Simulation summary

Q: What does DFT-r2SCAN give for a Σ5(310) boundary in molybdenum with O in interstice 1, C in interstice 3 and another O replacing the tightly packed host atom?
A: The excess volume is 1.34 Å and the specific resistance is 3.017 fΩ m².